* surface reaction Al(N(CH3)2)Br2(ads) → AlBr2(ads) + N(CH3)2(ads) on the Al termination of Al3Ta(110): r²SCAN+rVV10//rev-vdW-DF2 (remark: the same calculation in rev-vdW-DF2 missed its lab check) transition-state energy relative to the adsorbed reactant 1.19 eV, transition-state energy referenced to the vapor-phase reactant -1.79 eV
* the reaction Ni(CH2CHCH2)(Cp)* → Ni(Cp)* + CH2CHCH2* on Ni(111): rev-vdW-DF2 (remark: this method missed its lab check; the path may rise further; only an estimate, as no saddle converged) transition-state energy relative to the adsorbed reactant 0.65 eV, transition-state energy referenced to the vapor-phase reactant -0.43 eV
* the reaction CH4* → CH3* + H* on Si-terminated Mo3Si(110): RPBE//rev-vdW-DF2 (remark: the barrier may be too low, as DFT didn't follow the whole path) transition-state energy relative to the adsorbed reactant 1.31 eV, transition-state energy referenced to the vapor-phase reactant 1.39 eV
* CCHCHCHCH(C)O* fragmentation step giving CHCHCHC* + CCHO* on an Ru(10-11) slab: rev-vdW-DF2 (remark: this method missed its lab check) transition-state energy relative to the adsorbed reactant 0.41 eV
* MoI4(ads) → MoI3(ads) + I(ads) on tetragonal MoSi2(110) (Mo/Si termination): rev-vdW-DF2 (remark: this method missed its lab check; the saddle has no imaginary mode on a rigid slab) transition-state energy relative to the adsorbed reactant 0.53 eV, transition-state energy referenced to the vapor-phase reactant -5.55 eV
* SiH2Cl* → SiH2* + Cl* on Co/Si-terminated CoSi(100): rev-vdW-DF2 (remark: this method missed its lab check; the top lies below the separated reactants or products) transition-state energy relative to the adsorbed reactant 0.11 eV
* breakdown of Sc(C2H5)Br2 already adsorbed on Al/Sc-terminated Al3Sc(111) into ScBr2* and C2H5*: rev-vdW-DF2 (remark: this method missed its lab check) transition-state energy relative to the adsorbed reactant 0.53 eV
* the reaction SiI3* → SiI2* + I* on Mo(110): RPBE//rev-vdW-DF2 (remark: a reactant or product has no intact minimum; further bonds break past the saddle) transition-state energy relative to the adsorbed reactant 0.01 eV